Computed values

Si-O bond breaking by H3PO4(aq) plus H3O⁺(aq) in SiO2 modeled as a Si(OSiH3)2(OH)-OSiH3 cluster, extra explicit H2O: 3, etchant: 1 mol/L, preassociated, mechanism: associative
functional: LC-ωPBE-D3(BJ)/SMD//B3LYP-D4
remark: this method missed its lab check
Gibbs energy of activation at 25 °C taken as the largest increase from the reactants or any preceding minimum: 64.8 kJ/mol
common logarithm of the transition-state theory (TST) rate per bond per second with 1 molar pre-associated etchant at 25 °C: 1.4

reaction of H2SO4 with Si(OSiH3)2(OH)–OSiH3 (model compound for SiO2) that cleaves the Si–O linkage in aqueous solution, extra explicit H2O: 3, etchant: 1 mol/L, preassociated, mechanism: associative
functional: PBE0-D3(BJ)/SMD//B3LYP-D4
remark: this method missed its lab check
Gibbs energy of activation at 25 °C taken as the largest increase from the reactants or any preceding minimum: 71.6 kJ/mol
common logarithm of the transition-state theory (TST) rate per bond per second with 1 molar pre-associated etchant at 25 °C: 0.3

reaction of HF with YCl2(H2O)–OY(OH)2(H2O) (model compound for Y2O3) that cleaves the Y–O linkage in aqueous solution, extra explicit waters: 3, etchant: 1 M, path: new group binds to the metal first
functional: ωB97M-V/SMD//B3LYP-D4
remark: this method missed its lab check; the metal has fewer neighbors than in many solids, so may react far more easily than its film; the metal may hold too few waters; ωB97M-V's barriers on metals are below measured ones; forms with a further bridge, which can be much lower, were left out
Gibbs energy of activation at 25 °C taken as the largest increase from the reactants or any preceding minimum: 46.1 kJ/mol
log10 of the reaction rate per bond in 1/s from the Eyring equation at 25 °C with 1 M etchant: 4.7

aqueous cleavage of the In-O bond of In(OH)2(H2O)-OSi(OH)3 (a cluster model of a silicate of In) by water, 3 extra explicit H2O, pure water, hydrolysis reaction
functional: ωB97M-V/SMD//B3LYP-D4
remark: this method missed its lab check; the metal has fewer neighbors than in many solids, so may react far more easily than its film; the metal may hold too few waters; ωB97M-V's barriers on metals are below measured ones; forms with a further bridge, which can be much lower, were left out
Gibbs energy of activation at 25 °C taken as the largest increase from the reactants or any preceding minimum: 28.8 kJ/mol
decadic logarithm of the Eyring–Polanyi rate per bond in s⁻¹ at 25 °C in neat water: 7.8

the aqueous cleavage of the Si-O bond of Si(OH)2F-OSiH3 (a cluster model of SiO2) by HCl, 3 further explicit waters, etchant at 1 mol/L, its parts already together, direct path with no adduct
functional: ωB97M-V/C-PCM//B3LYP-D4
remark: this method missed its lab check
Gibbs energy of activation at 25 °C taken as the largest increase from the reactants or any preceding minimum: 83.1 kJ/mol
common logarithm of the transition-state theory (TST) rate per bond per second with 1 molar pre-associated etchant at 25 °C: -1.8

Si–N bond scission in Si(NH2)3-NHCH3, a molecular model of SiCN, via acidic hydrolysis with H3O⁺ in water, 1 M etchant, 3 more waters treated explicitly, associative channel
functional: PBE0-D3(BJ)/SMD//B3LYP-D4
remark: this method missed its lab check; probably overstates the barrier, as another protonated group would leave first; ωB97M-V's Si-N barriers are far below those from measured etch rates
Gibbs energy of activation at 25 °C taken as the largest increase from the reactants or any preceding minimum: 40.6 kJ/mol
log10 of the reaction rate per bond in 1/s from the Eyring equation at 25 °C with 1 M etchant: 5.7

F⁻-induced Si–H bond scission in the SiGe model cluster SiH2(GeH3)–H in water, 1 M etchant, 3 more waters treated explicitly, associative channel
functional: PBE0-D3(BJ)/SMD//B3LYP-D4
remark: this method missed its lab check
Gibbs energy of activation at 25 °C taken as the largest increase from the reactants or any preceding minimum: 108.7 kJ/mol
log10 of the reaction rate per bond in 1/s from the Eyring equation at 25 °C with 1 M etchant: -6.2

aqueous cleavage of the Si-O bond of SiF2-O in the ring SiF2O(SiH2O)2 (a cluster model of strained SiO2) by HF with H3O⁺, extra explicit H2O: 3, etchant: 1 mol/L, preassociated, mechanism: associative
functional: LC-ωPBE-D3(BJ)/SMD//B3LYP-D4
remark: this method missed its lab check
Gibbs energy of activation at 25 °C taken as the largest increase from the reactants or any preceding minimum: 65.7 kJ/mol
common logarithm of the transition-state theory (TST) rate per bond per second with 1 molar pre-associated etchant at 25 °C: 1.3